Computed values

## rhombohedral Zn<sub>8</sub>Se<sub>4</sub>TeS<sub>3</sub> (R3m, rhombohedral)
HSE06 results
ΔE<sub>mix</sub> vs. R3m Zn<sub>2</sub>SeTe and R3m Zn<sub>2</sub>SeS: 13.51 meV/atom